First-principles data

[CCSD(T)//PBE0-D3(BJ)] gas-phase reaction TaCpCl4 → TaCl4 + Cp (remark: not checked against measurements): BDE at 298 K = 287.5 kJ/mol
[ωB97M(2)//PBE0-D3(BJ)] gas-phase reaction W(OEt)5 → W(OEt)4 + OEt (remark: not checked against measurements): BDE at 298 K = 319.2 kJ/mol
[ωB97M(2)//PBE0-D3(BJ)] the gas-phase reaction SbMe2(NHMe) → SbMe2 + NHMe (remark: not checked against measurements): BDE at 298 K = 254.1 kJ/mol
[ωB97M(2)//PBE0-D3(BJ)] gas-phase reaction Mo(MeCp)(CO)2(NO) → Mo(MeCp)(CO)2 + NO (remark: not checked against measurements; a ground state's spin is unsure): BDE at 298 K = 359.9 kJ/mol